DFT results

r2SCAN+rVV10 run on m-Hf0.5Zr0.5O2 (-101) slab in vacuum (P21/c, 8 cation layers), Hf and Zr in alternate planes, bare (remark: not checked against measurements) finished: mean cation q_Bader (cation layer 1 from the surface, two-face average) = 2.58 e, mean cation q_Bader (cation layer 2 from the surface, two-face average) = 2.65 e, mean cation q_Bader (cation layer 3 from the surface, two-face average) = 2.66 e, mean cation q_Bader (cation layer 4 from the surface, two-face average) = 2.67 e
r2SCAN+rVV10 run on c-HfO2 (111) slab in vacuum (Fm-3m, 2 cation layers), bare (remark: not checked against measurements) finished: mean cation q_Bader (cation layer 1 from the surface, two-face average) = 2.68 e
r2SCAN+rVV10 run on a free-standing (-101) film of 8 cation layers cut from monoclinic (P21/c) ZrO2, with 1 × (O replaced by 2 F) on each face per 35 Å² cell (remark: not checked against measurements) finished: mean cation q_Bader (cation layer 1 from the surface, two-face average) = 2.69 e, mean cation q_Bader (cation layer 2 from the surface, two-face average) = 2.68 e, mean cation q_Bader (cation layer 3 from the surface, two-face average) = 2.67 e, mean cation q_Bader (cation layer 4 from the surface, two-face average) = 2.68 e